Calculated properties

According to r²SCAN+U+rVV10, Ti2I3Cl3 (#38) has an electron effective mass for density of states calculations of 10 m_e, an effective density of states in the conduction band at 300 K of 8.3e+20 cm⁻³, an energy separation to the next conduction band of the same spin of 0.00 eV, a m$_{h}$* of 2.9 m_e, a hole DOS mass m$_{dh}$ of 6.4 m_e and an effective density of states for holes at T = 300 K of 4.1e+20 cm⁻³. According to r²SCAN+rVV10, RbCeS$_{2}$Cl (P2$_{1}$/m, #11) has an electron effective mass for density of states calculations of 31 m_e, an effective density of states in the conduction band at 300 K of 4.3e+21 cm⁻³, an energy distance from the lowest conduction band to the next of 0.00 eV, a m$_{h}$* of 3.0 m_e, a hole DOS mass m$_{dh}$ of 4.1 m_e and an effective density of states for holes at T = 300 K of 2.1e+20 cm⁻³.